formula, symmetry, case, method, result, observed
AgCu3Co2Bi2, R3m, -, MACE-MPA-0 (machine-learned potential), lowest optical-branch frequency at the BZ center (negative for an imaginary mode) 43.43 cm-1, -
Ni₅CoO₆, P-3m1, -, rigid-ion Morse (force field), lowest optical-branch frequency at the BZ center (negative for an imaginary mode) 86.67 cm-1, -
In2NiSn, Fm-3m, -, LDA, lowest optical-branch frequency at the BZ center (negative for an imaginary mode) -68.52 cm-1, -
RuMoV₂, Fm-3m, P = 1.5 GPa, PBEsol, lowest optical-branch frequency at the BZ center (negative for an imaginary mode) 204.1 cm-1, -
MgBaK₂P₂O₈, P-3m1, -, SevenNet-0+D3(BJ) (machine-learned potential), lowest optical-branch frequency at the BZ center (negative for an imaginary mode) 60.79 cm-1, -
HfSiC₂, P3m1, -, PBEsol, lowest optical-branch frequency at the BZ center (negative for an imaginary mode) 28.03 cm-1, -
TiO₂, Pbcn, at the lattice parameters of SnO₂, PBE, lowest optical-branch frequency at the BZ center (negative for an imaginary mode) -203.7 cm-1; mean electronic dielectric constant ε∞ 7.070; isotropically averaged refractive index n(λ → ∞) 2.659, "unstrained TiO2 (anatase, I41/amd): refractive index = 2.55 (visible); unstrained TiO2 (rutile, P42/mnm): electronic permittivity = 7.37 (weighted mean over directions)"
CaGe₃Se₂S₂, P4/mmm, -, PBEsol, lowest optical-branch frequency at the BZ center (negative for an imaginary mode) -138.8 cm-1, -
Ni₃Hf₄P₈, P-4m2, -, SevenNet-l3i5 (machine-learned potential), lowest optical-branch frequency at the BZ center (negative for an imaginary mode) -96.57 cm-1, -
NbTa₂C₃, I4/mmm, -, PBEsol, lowest optical-branch frequency at the BZ center (negative for an imaginary mode) 135.9 cm-1, -
Al₂Ru, I4/mmm, -, PBEsol, lowest optical-branch frequency at the BZ center (negative for an imaginary mode) 252.1 cm-1, -
Al₂GaScO₆, R3, -, CHGNet 0.3.0 (machine-learned potential), lowest optical-branch frequency at the BZ center (negative for an imaginary mode) 167.7 cm-1, -